DFT results

When platinum disulfide/Mo$_{0.25}$W$_{0.75}$Se$_2$ bilayer is calculated with HSE06 with r2SCAN's spin-orbit shift, the calculated lower sheet's gap is 1.741 eV and the calculated upper sheet's gap is 2.621 eV. We ran r2SCAN+rVV10 on thallium(0001) on top of calcium molybdate (001) (remark: this method failed a lab check: a work of adhesion's change between two substrates) and found that its work of separation is 0.33 J/m², its work of adhesion (at most twice the metal's surface energy) is 0.33 J/m² and its contact angle is 107 degrees. When molybdenum phosphide (10$\bar{1}$1) deposited on magnesium silicon arsenide (001) is calculated with r2SCAN+rVV10 with HSE06 band edges (remark: this method failed a lab check: a barrier's change between two metals on one substrate), the electron barrier is 1.04 eV and the hole barrier is 0.72 eV. We ran r2SCAN with HSE06 band edges on the Hf$_2$Ga/3C-SiC(100) interface (remark: this method failed its lab check) and found that its electron barrier is 0.32 eV and its hole barrier is 1.91 eV. When CuZn(110) on BN(110) (zinc blende structure) is calculated with r2SCAN+rVV10, the spacing is 1.97 Å. We ran r2SCAN+rVV10 with HSE06 band edges on a tungsten diselenide (0001)/bismuth oxyselenide (112) stack and found that its valence offset (film less substrate) is 0.20 eV. We ran r2SCAN+rVV10 with HSE06 band edges on a niobium pentoxide (111)/barium hexafluoronickelate(IV) (10$\bar{1}$0) stack and found that its valence offset (film less substrate) is 2.49 eV and its conduction offset (film less substrate) is 2.61 eV. When PtCoO$_2$(0001) deposited on magnesium indium sulfide (100) is calculated with r2SCAN+rVV10 with HSE06 band edges (remark: this method failed a lab check: a barrier's change between two metals on one substrate), the electron barrier is 1.12 eV and the hole barrier is 1.61 eV. We ran r2SCAN+rVV10 with HSE06 band edges on P21/c Co2Al9(001) on P63cm YInO3(10-10) (remark: this method failed a lab check: a barrier's change between two metals on one substrate) and found that its electron barrier is -0.08 eV and its hole barrier is 3.65 eV. When Cmcm SrSn(001) on P63/m Si3N4(10-10) is calculated with r2SCAN+rVV10, the shortest distance across is 2.12 Å and the interface dipole is -1.79 eV. When the Al$_{0.5625}$Ga$_{0.4375}$As/germanium heterojunction, pseudomorphic on GaAs(110) is calculated with HSE06 + spin-orbit coupling, the hole barrier from the first layer into the second is -0.950 eV, the calculated first layer's gap is 1.943 eV and the calculated second layer's gap is 0.711 eV. When PdHg(110)/tetragonal lead titanate (100) is calculated with r2SCAN+rVV10 (remark: this method failed a lab check: work of separation), the work of separation is 0.92 J/m². We ran r2SCAN+rVV10 on indium monoselenide/tin disulfide bilayer and found that its binding energy is 11.86 meV/Å², its spacing is 3.45 Å and its interface dipole is -0.004 eV. We ran r2SCAN+rVV10 on Pt$_3$Sn(111) on top of barium oxide (001) and found that its spacing is 2.48 Å. We ran r2SCAN on the lanthanum tristannide/c-BN(001) interface and found that its interface energy is 3.15 J/m². When tantalum(110)/gadolinium oxide (110) is calculated with r2SCAN+rVV10, the shortest distance across is 1.99 Å and the interface dipole is 3.36 eV.